Compound, Symmetry, Theory, Remark, Enthalpy of formation [eV per atom]
As₄B₈BiSb₃, "I-4m2, #119", DFT (PBE), -, 0.29
Co₈Nb₃, "C2/m, #12", MACE-MPA-0 (machine-learned potential), -, -0.06
Mn₂Pt₂SbSn, "R3m, #160", SevenNet-l3i5 (machine-learned potential), -, -0.39
NbRe₂Si₈Ta, "P-1, #2", LAK, doubtful: it includes the strain energy of another functional's geometry, -0.31